Simulation summary

r2SCAN+rVV10 predicts that a neutral missing tellurium atom (V_Te) in cubic ordered Mg0.75Zn0.25Te [P-43m, no. 215] (Te-rich regime) has an energy of formation with atoms fixed at their unrelaxed positions of 4.42 eV and a variation of the total magnetic moment of 0.0 μ_B.
r²SCAN gives the (10-11) surface of YMo6Se8 [R-3] (ending in half a plane of Y over Se) a surface energy σ of 0.43 J/m².